an O vacancy with added NH near the interface of SiO2 on the polar faces of 4H-SiC (depth 0.7 Å in a-SiO2 from interface 2, on C-face 4H-SiC (000-1)) was studied in TASK (remark: one site in one model; the same calculation in HSE06 missed its lab check), where its (+1/0) charge transition level above the VBM of 4H-SiC equals 0.04 eV.